DFT results

Q: What does HSE06 give for NaCu₂VS₄ (P4̄2m, no. 111) (remark: doubtful)?
A: The average electron effective mass is 2.85 m_0.

Q: What does SOGGA give for MnGa₂Al₆ (P6̄2m, no. 189) (0% unlike-species pairs, P6̄2m ordering)?
A: The density of states within about 0.4 eV of the Fermi energy is 0.413 states/eV per atom.

Q: What does PBEsol give for Li₂CdIn (F4̄3m, no. 216)?
A: The elastic stiffness constant C44 is 44.55 GPa and the Hill-averaged Poisson ratio is 0.259.

Q: What does mBJ give for SrTl₂MoWO₈ (R3m, no. 160) (remark: doubtful)?
A: The average electron effective mass is 3.17 m_0.

Task: estimate the HSE06 result for AuAlS₂ (R3m, no. 160) (remark: doubtful: two programs disagree under PBEsol).
Answer: c 20.56 Å

Task: estimate the r2SCAN+D3(BJ) result for In2GaAlSb4 (P3m1).
Answer: cell volume per atom 31.7 Å³/atom

Q: What does HSE06+BSE give for ZrNCl (P4/nmm, no. 129) (at the lattice parameters of UNCl)?
A: The exciton binding energy (lowest direct state) is 0.301 eV, the E_X (lowest bright state) is 3.046 eV and the BSE refractive index at 589 nm is 2.741.

Q: What does rev-vdW-DF2 give for Sc2AlInTe6 (Cm)?
A: The cell volume per atom is 30.3 Å³/atom.